Calculated properties

Crystal & Symmetry & Theory & Result \\
\hline
CuInMg$_{2}$ & Amm2, orthorhombic & DFT-r2SCAN & width of the photon-energy range with hyperbolic dispersion 0.00 eV; absorptive part ε$_{2}$ of the interband dielectric function averaged from 800 to 2500 nm 31 \\
CsSe$_{2}$SnTl & C2/m, monoclinic & r2SCAN+rVV10 shifted to the HSE06 gap & zero-frequency electronic refractive index 2.59; high-frequency dielectric constant ε$_{∞}$ 6.70; 589 nm refractive index 2.81; long-wavelength Δn 0.136; Δn at 589 nm 0.099; direct absorption onset at α = 1 μm⁻¹ 1.54 eV \\
Ir$_{4}$NiRh$_{4}$ & I4/mmm, tetragonal & DFT-r2SCAN & net magnetic moment μ 0.00 μ_B/atom \\
C$_{18}$H$_{16}$N$_{2}$O$_{4}$ & P$\bar{1}$, triclinic & r2SCAN+rVV10 & electron effective mass m* along a direction tilted 12° from the reciprocal axis a* 1.8 m_0; electron effective mass m$_{e}$* at 10° from c 5.0 m_0; effective electron mass at 4° to the b* axis 44 m_0 \\
O$_{6}$Rh$_{2}$U & P4$_{2}$/mnm, tetragonal & r2SCAN with spin–orbit coupling & r2SCAN+SOC band gap 0.50 eV \\
TiCuSn2 & P4/nmm & DFT-r2SCAN & Sn 5p electron count per atom (filled states) 2.9; centre of gravity of the occupied Sn 5p states with respect to the Fermi energy -3.42 eV \\
AgMnPd$_{2}$ & I4/mmm, tetragonal & DFT-r2SCAN & formation energy per atom -0.30 eV per atom \\
Fe4Rh5Pt & P4/mmm & DFT-r2SCAN & J$_{s}$ 1.63 T; spin polarization at E$_{F}$ -59 % \\